DFT results

tetragonal Au6Ag [P4/mmm] by r²SCAN -> resistivity ρ at 300 K 6 uOhm cm
rhombohedral CsO3Cl [R3m] by DFT-LDA -> computed direct gap Eg,dir 5.218 eV
ScTiIr2 [Cmmm] by rev-vdW-DF2 -> mean atomic volume 16 A^3/atom
tetragonal SrMgAgSi2 [I-4m2] by HISS+SOC -> mean atomic volume 21 A^3/atom